According to r2SCAN, LiAgTa<sub>2</sub>O<sub>6</sub> [R3] has a mean electron effective mass of 0.90 electron masses.
According to r2SCAN, ScTaO<sub>4</sub> [P2<sub>1</sub>] has a mean electron effective mass of 2.14 electron masses.
According to r2SCAN, Pb<sub>2</sub>ZrTiO<sub>6</sub> [P4mm] (-1.2% biaxial strain parallel to (001)) (remark: doubtful) has a mean electron effective mass of 0.91 electron masses.
At the PBEsol level, Rb<sub>3</sub>Ge<sub>3</sub>Br<sub>2</sub>ClI<sub>6</sub> [Cm] (-0.75% biaxial strain parallel to (001)) shows a mean electron effective mass of 0.12 electron masses.